{"formula": "p(2×2) asymmetric-dimer model of clean Si(100)", "case": "one impact of a neutral 25 eV C atom, 0° off normal, aimed 0.1 Å from the uppermost Si, initial line of flight 0.10 Å from top Si and 1.82 Å from Si at depth 1.4 Å, T_sub = 0 K, at the time step with the largest force on the projectile", "xc": "r2SCAN+rVV10 on r2SCAN geometries", "remark": "not checked against measurements; one trajectory, not a mean", "potential energy (relative to the slab at rest and the projectile far away) [eV]": 17.06}
{"formula": "the reaction AlFI* → AlF* + I* on Al-terminated NiAl(100)", "xc": "rev-vdW-DF2", "remark": "this method missed its lab check; the saddle is mainly another motion than the bond's breaking", "activation barrier from the adsorbed reactant [eV]": 0.02}
{"formula": "non-crystalline Ga-Zn oxide of metal composition Ga:Zn = 1:1", "case": "90 O atoms, no defects, quench #4", "xc": "r2SCAN with semicore states", "remark": "such values missed their lab check; a learned potential made the glass", "mean size of the quadrupole coupling C_Q of ¹⁷O (over all) [MHz]": 4.14, "mean size of the quadrupole coupling C_Q of ¹⁷O (over the 54 bonded to 3 metals) [MHz]": 5.00, "mean size of the quadrupole coupling C_Q of ¹⁷O (over the 36 bonded to 4 metals) [MHz]": 2.84}
{"formula": "BH(a) → B(a) + H(a) dissociation step on the Pt(111) facet", "xc": "optB88-vdW//rev-vdW-DF2", "remark": "not checked against measurements", "reaction energy (each species adsorbed separately) [eV]": 0.41}
{"formula": "F elimination from adsorbed SiF3CH3 to adsorbed SiF2CH3 on Si-terminated ZrSi2(021) (lattice axes c < a < b)", "xc": "r2SCAN+rVV10//rev-vdW-DF2", "remark": "not checked against measurements", "reaction energy (each species adsorbed separately) [eV]": -0.80}
{"formula": "4H-carborundum", "case": "silver in an interstitial position (Ag_i), 4H polytype, charge 0, spin 1/2, about Cs symmetry, nucleus: C with 3 Si at 1.77 to 1.85 Å and 1 Ag at 2.00 Å, 3.34 Å from the atom with the most spin", "xc": "DD-PBE0 on HSE06 geometries", "remark": "this charge is never the stable one", "isotropic ¹³C hyperfine coupling a [MHz]": 6.01, "axial ¹³C hyperfine coupling b (A∥ = a + 2b) [MHz]": 6.20, "net spin on the atom (in its Voronoi cell) [electrons]": 0.057}
{"formula": "reaction Ni(acac)2* → Ni(CH3C(O)CHC(CH2)O)(acac)* + H* on Ni/Si-terminated NiSi(111) precovered with 3.9 I per nm²", "case": "1.54 nm² cell, acac: acetylacetonate", "xc": "harmonic transition-state theory on optB88-vdW//rev-vdW-DF2", "remark": "the same calculation in rev-vdW-DF2 missed its lab check on clean surfaces' barriers; may be too fast, as any rise to the separated fragments isn't counted", "log10 of the forward rate constant in s⁻¹ (200 °C)": -1.6, "log10 of the forward rate constant in s⁻¹ (300 °C)": 1.1, "log10 of the forward rate constant in s⁻¹ (400 °C)": 3.0, "log10 of the reaction probability per collision from the gas (300 °C, if the layer doesn't block it)": -1.2}
{"formula": "oxidation of the silicon model compound Si(SiH3)3–H at the Si–H bond with HO2⁻ in water", "case": "non-concerted oxidation, 1 mol dm⁻³ etchant, no further explicit water molecules", "xc": "ωB97M-V/C-PCM//B3LYP-D4", "remark": "this method missed its lab check; probably too high, as this functional overestimates saddles with a long O-O bond; with so few waters the separated reactants lie too high, so the etchant seems too reactive", "Gibbs energy of the second transition state relative to the separated reactants (H-O forms, Si-H breaks and O-O breaks, 25 °C) [kJ/mol]": 44.6}
{"formula": "α-quartz silicon(IV) oxide", "sg": "P3_221", "case": "substitutional carbon impurity at the silicon site neighboring a substitutional carbon impurity at the silicon site (CSi–CSi), lowest-energy configuration for each charge state", "xc": "r2SCAN", "remark": "depends on the cell's size; the pair may not be bound; not checked against measurements", "lowest principal value of the elastic dipole (positive if it expands the crystal) (charge 0) [eV]": -16.9, "middle principal value of the elastic dipole (positive if it expands the crystal) (charge 0) [eV]": -15.0, "highest principal value of the elastic dipole (positive if it expands the crystal) (charge 0) [eV]": -9.6}
{"formula": "monoclinic gallium sesquioxide", "case": "substitutional cadmium impurity at the gallium site (CdGa), q = 0, S = 1/2, 6-fold coordinated Ga site with a mean O–Ga distance of 2.00 Å, approximate C1 symmetry", "xc": "PBEsol on HSE06 geometries", "net spin on all the Cd atoms [electrons]": 0.11, "net spin on all the Ga atoms [electrons]": -0.01, "net spin on all the O atoms [electrons]": 0.90}
{"formula": "Hf0.5Zr0.5O2 with the monoclinic P21/c structure and dual cation substitution by Al (6.25%) and P (6.25%)", "case": "fully relaxed, single Hf14Zr14Al2P2O64 SQS", "xc": "r2SCAN+rVV10", "remark": "a more distorted form of the stress-free monoclinic phase is lower", "monoclinic angle [degrees]": 100.5, "volume per cation site [Å³]": 34.55}
{"formula": "SiH2(OH)-Si(SiH3)2GeH3/HF2⁻ etch reaction (SiGe cluster model, Si-Si bond breaking, aqueous)", "case": "microsolvated by 3 extra waters, 1 mol/L etchant, associative route", "xc": "ωB97M-V/C-PCM//B3LYP-D4", "remark": "this method missed its lab check; the change with temperature is unreliable; rough, as its top isn't a saddle", "log10 of the Eyring rate per bond in s⁻¹ (80 °C, 1 mol/L of etchant)": 1.5}
{"formula": "the reaction Rh(acac)3* → Rh(CH3C(O)CHC(CH2)O)(acac)2* + H* on Rh(211) precovered with 11.2 B per nm²", "case": "1.78 nm² cell, acac: acetylacetonate", "xc": "harmonic transition-state theory on RPBE//rev-vdW-DF2", "remark": "the surface itself rearranges; may be too fast, as any rise to the separated fragments isn't counted; the reactant is unbound in this method, so this means little", "log10 of the forward rate constant in s⁻¹ (200 °C)": 3.9, "log10 of the forward rate constant in s⁻¹ (300 °C)": 5.4, "log10 of the forward rate constant in s⁻¹ (400 °C)": 6.4}
{"formula": "F-43m GaSb host with zinc incorporated at 3.12% of the gallium lattice positions (5.5×10²⁰ cm⁻³)", "case": "without spin-orbit coupling, r2SCAN+rVV10 cell size and shape kept as before doping, periodically spaced neutral dopants", "xc": "r2SCAN", "remark": "not checked against measurements", "Fermi level below the valence band edge (undoped host with as many holes in jellium) [eV]": 0.253}
{"formula": "Nb2O5 in non-crystalline form", "case": "reaction Nb-O + H2S → Nb-SH + H-O of one molecule with one Nb-O bond, for one 1.83 Å Nb–O bond selected for low product energy, attacked Nb coordinated by 5 O, leaving O by 2 Nb, Nb–O–Nb angle 109°", "xc": "PBE0-D3(BJ) on r2SCAN+rVV10 geometries", "remark": "a learned potential made the glass", "calculated gap of the cell at Γ (before the molecule comes) [eV]": 5.09, "calculated gap of the cell at Γ (with the molecule beside it, before it reacts) [eV]": 4.77}
{"formula": "V_O carrying 2 extra H atoms near the SiO2 interface with the polar faces of GaN", "case": "depth 0.7 Å in a-SiO2 from interface 1 with the Ga face (0001) of GaN", "xc": "TASK", "remark": "one site in one model; a metastable level in HSE06; the passivant doesn't stay bonded at the defect; the same calculation in HSE06 missed its lab check", "transition level above valence band of GaN (+4/+3) [eV]": 1.32}
{"formula": "first-formed intermediate of the etch step in which aqueous HF2⁻ breaks the Si-N linkage of the silicon nitride model compound Si(OH)3-NHSiH3", "case": "4 further explicit waters, etchant at 1 mol/L, associative path; at this point: adduct", "xc": "ωB97M-V/SMD//B3LYP-D4", "Si-N Wiberg bond order (bond to the leaving group)": 0.69, "intrinsic atomic orbital charge on the central Si [e]": 1.86, "intrinsic atomic orbital charge on the leaving N [e]": -1.17, "Si-F Wiberg bond order (new bond)": 0.44}
{"formula": "hydroxylated monoclinic HfO2(-111), with 2.3 terminal OH and 2.3 bridging OH per nm²", "case": "reaction O-H* + SiMeCl3 → O-SiMeCl2* + HCl (first ligand exchange), 1.31 nm² cell", "xc": "transition-state theory on HSE06-D3(BJ)//r2SCAN+rVV10", "remark": "r2SCAN+rVV10 missed its lab check on barriers; a lower path may exist", "log10 of the rate of crossing the barrier in s⁻¹ (from the gas at 1 Torr, per free site, 300 °C)": 2.6, "log10 of the rate of crossing the barrier in s⁻¹ (from the gas at 1 Torr, per free site, 400 °C)": 2.3, "log10 of the rate constant of crossing the barrier in s⁻¹ (from the start of the path, 100 °C)": 3.8, "log10 of the rate constant of crossing the barrier in s⁻¹ (from the start of the path, 200 °C)": 5.6, "log10 of the rate constant of crossing the barrier in s⁻¹ (from the start of the path, 300 °C)": 6.8, "log10 of the rate constant of crossing the barrier in s⁻¹ (from the start of the path, 400 °C)": 7.6}
{"formula": "amorphous In-Ga-Zn oxide (In:Ga:Zn = 3:1:2)", "case": "O atom (of a hydroxyl; neighbours Ga at 1.90 Å (which has 4 O), Zn at 2.20 Å (4 O), In at 2.34 Å (6 O); H at 0.979 Å; 0.98 Å from the defect) at two interstitial H from a split H2 (charge 0; as one H on metal and a hydroxyl; the metals nearest to either H are Zn at 1.6 Å, Zn at 1.9 Å, Ga at 2.3 Å, Zn at 2.5 Å and In at 2.7 Å)", "xc": "r2SCAN", "remark": "not checked against measurements; a learned potential made the glass; includes a lasting rearrangement of the glass; with the core hole its sign may differ", "initial-state O 1s binding-energy shift (relative to its element's mean in the defect-free film) [eV]": 1.61, "initial-state O 1s binding-energy shift (relative to the same atom without the defect) [eV]": 2.10}
{"formula": "coherent Si0.5Ge0.5/Si(001) heterostructure with Si0.5Ge0.5 strained to the substrate", "case": "Ge atom (bonded to 2 Ge at 2.45 to 2.46 Å and 1 Si at 2.52 Å; 2.1 Å from the defect's centre; 6.3 Å into the Si0.5Ge0.5 from the interface) at a Ge vacancy (charge 0; 7.8 Å into the Si0.5Ge0.5 from the interface) in a stack", "xc": "HSE06", "remark": "one small model of the interface", "intrinsic-atomic-orbital (IAO) charge of Ge (ground state) [e]": -0.04}
{"formula": "anosovite-type tritantalum pentanitride", "case": "substitutional vanadium impurity at the tantalum site, 8f position, CN = 6 (N), average neighbour distance 2.09 Å", "xc": "DD-RSH-CAM", "distance from the V atom to its nearest neighbour, N (charge +4) [Å]": 1.79, "displacement of the V atom from the lattice site (charge +4) [Å]": 0.37, "distance from the V atom to its nearest neighbour, N (charge +3) [Å]": 1.85, "displacement of the V atom from the lattice site (charge +3) [Å]": 0.64, "distance from the V atom to its nearest neighbour, N (charge 0) [Å]": 1.72, "displacement of the V atom from the lattice site (charge 0) [Å]": 0.17}
{"formula": "BiSbTe3", "sg": "P2/m", "case": "Al on Sb's site, an ordered alloy, with the pure elements as reservoirs", "xc": "r2SCAN+rVV10 with HSE06 band edges", "remark": "an unsure finite-size correction; not checked against measurements", "formation energy with Fermi level in mid gap [eV]": -0.55, "most stable charge with Fermi level in mid gap [e]": 0.00}
{"formula": "gaseous TaF5", "case": "name: tantalum pentafluoride", "xc": "binary-encounter-Bethe (BEB) theory on G0W0 levels//ωB97X-D3(BJ)", "remark": "not checked against measurements", "electron-impact ionization rate coefficient (Maxwellian electrons, kT = 2 eV) [m³/s]": 1.7e-17, "electron-impact ionization rate coefficient (Maxwellian electrons, kT = 3 eV) [m³/s]": 3.4e-16, "electron-impact ionization rate coefficient (Maxwellian electrons, kT = 5 eV) [m³/s]": 4.4e-15, "electron-impact ionization rate coefficient (Maxwellian electrons, kT = 10 eV) [m³/s]": 3.7e-14}
{"formula": "N on O's site near the interface of Al2O3 on Al0.25Ga0.75N(0001)", "case": "1.7 Å into the amorphous Al2O3 from interface 2, the N face, (000-1), of Al0.25Ga0.75N against Al2O3, at a site bonded to 3 Al", "xc": "r2SCAN", "remark": "one site in one model; shallow levels aren't counted; includes a wider rearrangement of the stack; the defect moves or rebonds away from this site", "stable charge with the Fermi level at the VBM of Al0.25Ga0.75N [e]": 2, "stable charge with the Fermi level at the CBM of Al0.25Ga0.75N [e]": -1}